{"formula": "HfInMg2", "sg": "P4/mmm", "xc": "hybrid DFT (HSE06)", "calculated energy gap [eV]": 0.00}
{"formula": "N3Sr3Ta", "sg": "Cmcm", "xc": "DFT (r2SCAN)", "ΔEf [eV per atom]": -1.11}